Computed values

formula	space group	method	result	experiment
SrSi2O2N2	Cmc2_1, orthorhombic	HSE	computed band gap 5.32 eV	SrSi2O2N2 (P1): band gap 5.88 eV
Cs3FeSe3	P-1	r2SCAN+rVV10	magnetic moment 0.00 μB/atom	-